Compound & Space group & Case & Theory & Remark & Surface energy [J/m2] \\
\hline
(11-1)-oriented monoclinic ordered CdSiSb0.5As1.5 surface & C2 & - & r2SCAN+rVV10 & - & 0.7 \\
Ba3Pb2(BO3)3Br & C2221 & (110) surface & r2SCAN meta-GGA & - & 0.6 \\
(10-12)-oriented hexagonal Sc5Pb3 surface & P63/mcm & - & r2SCAN+rVV10 & - & 1.3 \\
(40-3)-oriented monoclinic Mg2Al7 surface & C2/m & - & r2SCAN meta-GGA & - & 0.9 \\
(01-12)-oriented rhombohedral MgMnTe2 surface & R3m & - & r2SCAN+rVV10 & may be polar & 0.7 \\
(310)-oriented tetragonal Mg4VO5 surface & I4/m & - & r2SCAN+rVV10 & - & 1.4 \\
Ag3BiSe4 & C2/m & (001) surface & r2SCAN+rVV10 & - & 0.6 \\
Sc2(SeO3)(SeO4)(TeO3) & P21/c & (10-2) surface & r2SCAN+rVV10 & - & 0.6 \\
(011)-oriented monoclinic titanium(IV) nitrate surface & P21/c & - & r2SCAN+rVV10 & - & 0.1 \\
Ta2Si & Fddd & (001) surface & r2SCAN meta-GGA & - & 3.1 \\
(001)-oriented tetragonal Ti2MoZn surface & P4/mmm & - & r2SCAN meta-GGA & - & 1.8 \\
CaAg5In & Pnma & (112) surface & r2SCAN meta-GGA & - & 0.9 \\
(11-2)-oriented monoclinic La2Zn2O5 surface & Cc & - & r2SCAN meta-GGA & - & 1.0 \\
(111)-oriented tetragonal ScCuGa5 surface & P4/mmm & - & r2SCAN meta-GGA & - & 0.8 \\
(110)-oriented monoclinic ordered BeGeAs1.5P0.5 surface & C2 & - & r2SCAN meta-GGA & - & 1.0 \\
(100)-oriented L12 CoNi3 surface & Pm-3m & - & r2SCAN meta-GGA & - & 2.4 \\